Calculated properties

* MoIr in #123: DFT (LDA) ΔE$_{f}$ -0.32 eV per atom
* Zn2GeTe4 in I-4: WC (remark: doubtful: it includes the strain energy of another functional's geometry) ΔE$_{f}$ -0.21 eV per atom
* Lu$_{2}$ZrO$_{5}$ in #15: hybrid DFT (HSE06) ΔE$_{f}$ -3.62 eV per atom
* Al2BP2As in P3m1: rMS-RPBEl ΔE$_{f}$ -0.34 eV per atom
* Ga$_{2}$Al$_{5}$P$_{4}$Sb$_{3}$ in #160: r2SCAN+D3(BJ) (remark: doubtful: it includes the strain energy of another functional's geometry) ΔE$_{f}$ -0.39 eV per atom
* NaLa$_{2}$InTe$_{4}$ in #10: MACE-MPA-0 (machine-learned potential) ΔE$_{f}$ -1.26 eV per atom
* AgZnVS$_{3}$O in #1: BLYP (remark: doubtful: it includes the strain energy of another functional's geometry) ΔE$_{f}$ -0.91 eV per atom
* AgTaS$_{3}$ in #63: DFT-PBEsol ΔE$_{f}$ -0.74 eV per atom
* LaPtGa$_{3}$ in #107: r2SCAN+SOC ΔE$_{f}$ -0.91 eV per atom
* Nb2Co3Rh3 in Fmmm: hybrid DFT (HSE06) ΔE$_{f}$ -0.16 eV per atom
* Mg$_{2}$AuCu in #225: hybrid DFT (HSE06) (remark: doubtful: it includes the strain energy of another functional's geometry) ΔE$_{f}$ -0.37 eV per atom
* YAlPAs in #160: r2SCAN+D3(BJ)-ATM ΔE$_{f}$ -0.89 eV per atom
* Al$_{4}$S$_{4}$TeSe in #8: HSE06+D3(BJ) ΔE$_{f}$ -1.06 eV per atom
* TaVPd$_{2}$Si$_{4}$ in #123: DFT (r2SCAN) ΔE$_{f}$ -0.28 eV per atom
* Zr$_{2}$SnS$_{5}$Se in #156: rVV10 ΔE$_{f}$ -1.24 eV per atom
* SrRuRhP$_{2}$ in #119: SevenNet-l3i5 (machine-learned potential) ΔE$_{f}$ -0.99 eV per atom
* BaRu2AsP in I4mm: SOGGA ΔE$_{f}$ -0.83 eV per atom
* Hf2Sn in I4/mmm: DFT (LDA) ΔE$_{f}$ -0.38 eV per atom
* LiC$_{2}$S$_{2}$ in #12: optB88-vdW ΔE$_{f}$ -0.20 eV per atom
* Cr$_{2}$FePd$_{2}$ in #63: RPA@PBEsol (remark: doubtful: it includes the strain energy of another functional's geometry) ΔE$_{f}$ 0.06 eV per atom
* Zr$_{2}$PtNiGe$_{2}$ in #160: TPSS ΔE$_{f}$ -0.85 eV per atom
* TaMo$_{3}$N$_{4}$ in #164: hybrid DFT (HSE06) ΔE$_{f}$ -0.52 eV per atom
* Co2Sn3Pb in Fmm2: DFT-PBEsol ΔE$_{f}$ -0.02 eV per atom
* PdRh$_{2}$Ga$_{3}$ in #123: DFT (r2SCAN) ΔE$_{f}$ -0.66 eV per atom
* TaRu$_{3}$RhAl$_{3}$ in #38: MACE-MPA-0 (machine-learned potential) ΔE$_{f}$ -0.77 eV per atom
* SnGeO$_{4}$ in #65: DFT (r2SCAN) ΔE$_{f}$ -1.79 eV per atom
* ZrTiSn in P4/nmm: DFT (r2SCAN) ΔE$_{f}$ -0.51 eV per atom
* AgGa2AsSe2 in I-4m2: DFT (LDA) (remark: doubtful: it includes the strain energy of another functional's geometry) ΔE$_{f}$ -0.33 eV per atom
* Pt$_{2}$B in #58: RPA@r2SCAN (remark: doubtful: it includes the strain energy of another functional's geometry) ΔE$_{f}$ -0.22 eV per atom
* V2PdCuS4 in P-3m1: r2SCAN+SOC ΔE$_{f}$ -0.83 eV per atom
* Zr$_{6}$NiIn$_{2}$ in #189: OFR2 ΔE$_{f}$ -0.31 eV per atom
* CsYSSe in #160: hybrid DFT (HSE06) ΔE$_{f}$ -1.98 eV per atom